Al3InN4 [I4/mmm], +2.4% uniaxial strain along [001], other dimensions held by HSE06@PBE -> calculated minimum direct energy gap 4.542 eV
ordered PbHf$_{0.5}$Ti$_{0.5}$O$_{3}$ [P4/mmm, no. 123] by r²SCAN -> calculated minimum direct energy gap 2.026 eV
ordered Rb$_{0.5}$Li$_{0.5}$TaO$_{3}$ [R3m, no. 160] by HSE06@PBE -> calculated minimum direct energy gap 4.381 eV
Zr$_{2}$CoAuSn$_{2}$ [R3m, no. 160] by GGA-PBE -> calculated minimum direct energy gap 0.966 eV
ordered In$_{0.5}$Ga$_{0.5}$P$_{0.5}$As$_{0.5}$ [R3m, no. 160] by r²SCAN -> calculated minimum direct energy gap 0.447 eV
Sr$_{2}$ZrSnO$_{6}$ [I4/m, no. 87], uniaxial strain ε = -0.8% along [001] by HSE06@PBE -> calculated minimum direct energy gap 6.096 eV
zinc-blende cadmium monosulfide by GW (G0W0 from PBE) -> calculated minimum direct energy gap 1.789 eV [experiment: band gap 2.42 eV (sphalerite, 298 K)]
CaHfO$_{2}$S [P4/mmm, no. 123], at a pressure of 6 GPa by GW (G0W0 from PBE) -> calculated minimum direct energy gap 4.228 eV